gaseous MoCl5(OSiMe3)⁻, doublet, anion of: pentachloro(trimethylsiloxo)molybdenum by ωB97X-D3(BJ) => maximum Hirshfeld spin population on a single Cl atom 0.06, Hirshfeld spin population on the trimethylsiloxo ligand -0.02